Calculated properties

## Ta2WN3 (R32)
PBEsol results
density of states within about 0.2 eV of the Fermi level: 0.343 states/eV per atom

## MnZnPI (P3m1)
PBE results
remark: not the ground state
density of states within about 0.2 eV of the Fermi level: 0.241 states/eV per atom
mean Fermi velocity: 2.619 10⁵ m/s
spin polarisation near the Fermi level: -31.00 %
largest spin moment on one atom: 4.208 μB